First-principles data

| Formula | Space group | Method | Calculated least direct gap [eV] |
|---|---|---|---|
| triclinic C₈H₅CuN₇O₂ | P-1 | HSE06 | 3.56 |